{"formula": "wurtzite gallium(III) nitride", "case": "complex of a native N interstitial and a Ge substitutional on Ga, spin state with total moment 1 μB for defect charge +1 and 0 μB for defect charge 0", "xc": "DD-r2SCAN + one-dimensional multiphonon theory with HSE06 coupling", "remark": "from an extrapolated curve; such values missed their lab check badly, and real capture can be far faster", "hole capture cross section by direct multiphonon emission at room temperature for the defect in charge state 0 [cm²]": 1.1e-19}